First-principles data

HfZr2S2Se2Te2 (C2) | rVV10 | enthalpy of mixing ΔH_mix from the C2 end members Hf3S2Se2Te2 and Zr3S2Se2Te2 0.669 meV per atom
Hf2S2Se2Te2Zr (#5) | r²SCAN+rVV10 (remark: doubtful: it includes the strain energy of another functional's geometry) | enthalpy of mixing ΔH_mix from the C2 end members Hf3S2Se2Te2 and Zr3S2Se2Te2 0.546 meV per atom